Calculated properties

r2SCAN meta-GGA predicts that V2SiO4 [Fd-3m] has a density of 4.66 g/cm³, an energy above competing phases of -16 meV/atom and a cohesive energy of 6.25 eV/atom. r2SCAN meta-GGA gives Cd8Hg2Au4Pd3Rh2 [Cmmm] a density of 12.66 g/cm³, an energy above competing phases of 47 meV/atom, a cohesive energy of 2.67 eV/atom and a states at Fermi level of 0.31 per eV per atom. Experiment gives LaBO3 (high-temperature monoclinic, P21/m) a density of 5.12 g/cm³ (X-ray density). r2SCAN meta-GGA gives LaBO3 (lanthanum borate) [P21/m] a density of 4.93 g/cm³, an energy above competing phases of 108 meV/atom and a cohesive energy of 6.96 eV/atom. As measured, Ni (Fm-3m) has a cohesive energy of 4.44 eV per atom (extrapolated to 0 K). As measured, Ni (fcc, Fm-3m) has a density of 8.9 g/cm³ (298 K). r2SCAN meta-GGA gives Ni (nickel) [P4132] a density of 9.06 g/cm³, an energy above competing phases of 112 meV/atom, a cohesive energy of 4.54 eV/atom and a states at Fermi level of 1.74 per eV per atom. r²SCAN+rVV10 predicts that AgGa11O12F12 [C2] has a density of 5.61 g/cm³, an energy above competing phases of 43 meV/atom and a cohesive energy of 4.54 eV/atom. r²SCAN+rVV10 gives Y3CsF10 [Fm-3m] a density of 4.98 g/cm³, an energy above competing phases of 6 meV/atom and a cohesive energy of 5.97 eV/atom. r²SCAN+rVV10 predicts that GeSi15C16 [P3m1] has a density of 3.42 g/cm³, an energy above competing phases of 23 meV/atom and a cohesive energy of 6.52 eV/atom. r2SCAN meta-GGA gives Ir2CoTe3I3 [P42/mmc] a density of 7.69 g/cm³, an energy above competing phases of 104 meV/atom and a cohesive energy of 3.49 eV/atom. r²SCAN+U gives NiBaAs2O7 [P21/c] a density of 4.75 g/cm³ and an energy above competing phases of 18 meV/atom. r2SCAN meta-GGA gives MnCaO2 [R-3m] a density of 4.34 g/cm³, an energy above competing phases of 45 meV/atom and a cohesive energy of 5.26 eV/atom. r2SCAN meta-GGA predicts that In5Pd4Ir [Cmmm] has a density of 11.45 g/cm³, a cohesive energy of 4.03 eV/atom and a states at Fermi level of 0.35 per eV per atom. r2SCAN meta-GGA predicts that Cu3IrH [Imma] has a density of 12.29 g/cm³, an energy above competing phases of 66 meV/atom, a cohesive energy of 4.16 eV/atom and a states at Fermi level of 0.41 per eV per atom.